{"formula": "2H-WSe2", "sg": "P63/mmc", "case": "O on Se's site next to O on Se's site, 2H polytype, at the measured lattice, charge 0, atom: W with 2 O at 2.07 Å and 4 Se at 2.53 to 2.54 Å, 2.1 Å from the defect", "xc": "r²SCAN ΔSCF", "remark": "such values missed their lab check, which had only other elements", "W 4f XPS chemical shift relative to the defect-free host [eV]": 0.55, "initial-state contribution to the W 4f core-level shift relative to the perfect crystal [eV]": 0.53, "final-state relaxation contribution to the W 4f BE shift from the perfect-lattice value [eV]": 0.02}